DFT results

C40 molybdenum disilicide, W at an interstitial site (W_{i}) by r²SCAN (remark: may be far off, from a poor partition) -> Bader charge of the W atom in charge state +2 -0.86 e, Bader charge of the W atom in charge state 0 -0.57 e
sinoite (disilicon dinitride oxide), substitutional W on the Si site (W_{Si}) by r²SCAN (remark: this charge state isn't settled) -> Bader charge of the W atom in charge state -2 1.80 e, Bader charge of the W atom in charge state -3 1.57 e
α-quartz germanium oxide, W at an interstitial site (W_{i}) by r²SCAN (remark: the guest may have taken a host atom's site; this charge state isn't settled) -> Bader charge of the W atom in charge state +6 3.11 e
3C-gallium(III) phosphide, W at an interstitial site (W_{i}) by r²SCAN -> Bader charge of the W atom in charge state +2 0.80 e, Bader charge of the W atom in charge state +1 0.65 e, Bader charge of the W atom in charge state 0 0.48 e
2H-molybdenum diselenide, substitutional W on the Mo site (W_{Mo}) by r2SCAN+rVV10 -> Bader charge of the W atom in charge state 0 1.19 e
GaAl7N8 (Cm), interstitial W, an ordered alloy by r²SCAN (remark: this charge state isn't settled) -> Bader charge of the W atom in charge state +3 1.38 e, Bader charge of the W atom in charge state +2 0.81 e
ferroelectric LiNbO3 (R3c), W on Li's site by r²SCAN -> Bader charge of the W atom in charge state +5 3.17 e, Bader charge of the W atom in charge state +4 2.86 e, Bader charge of the W atom in charge state -1 1.74 e
indium gallium zinc oxide (#160), substitutional W on the In site (W_{In}) by r²SCAN -> Bader charge of the W atom in charge state +3 3.18 e, Bader charge of the W atom in charge state +2 2.86 e, Bader charge of the W atom in charge state +1 2.47 e